First-principles data

Compound & Symmetry & Case & Theory & Remark & Result \\
\hline
LiRh$_2$Ge (lithium rhodium germanide) & No. 225 & - & r²SCAN & - & electrical resistivity of a square nanowire 8 nm wide at 300 K (r2SCAN) 17.1 micro-ohm cm \\
KMgHF2 & Pmma & - & r2SCAN+rVV10 & - & calculated band gap 5.44 eV \\
Ba$_2$CdH$_6$ (barium cadmium hydride) & No. 225 & gap: own, wavelength: 589, thickness: 500 & r2SCAN with independent particles and LDA's gap, where absorption reaches 1 per μm & by direct transitions alone, 0.18 eV above the indirect gap & E(α = 1 μm⁻¹) 1.45 eV \\
Rb2BiSbTe4 & R-3m & - & HSE & - & calculated smallest direct gap 1.75 eV \\
CaZn$_5$ intermetallic & No. 191 & - & r²SCAN & - & mean atomic volume 17.0 Å3/atom \\
NaTl$_2$NbTe$_4$ (sodium thallium niobium telluride) & No. 121 & - & HSE & - & calculated band gap 1.52 eV \\
K$_4$BaBi$_2$ intermetallic & No. 25 & - & r²SCAN & - & net magnetization 0.00 μB per atom \\
BeHLaSi & No. 129 & - & r²SCAN & - & density 4.69 g/cm³; signed distance to the hull of all other phases (positive above) 26 meV atom⁻¹; cohesive energy E$_c$ 4.27 eV/atom; density of states at the Fermi level 0.17 per eV per atom \\